DFT results

compound; symmetry; functional; remark; energy of mixing from NiCo2Si2 and NiRu2Si2 in the Pmma structure [meV/atom]
Ni2CoRu3Si4; No. 10; r2SCAN meta-GGA; doubtful: the cell and its end members may not have kept one structure; -24.66